Computed values

Within DFT-r2SCAN, MgSn(BO<sub>3</sub>)<sub>2</sub> [R-3c] is found to have a computed direct band gap of 4.58 eV.
LiSr4CuO4(CO3)2 [I-42m] was studied in DFT-r2SCAN, where its total magnetic moment per atom equals 0.00 μB per atom.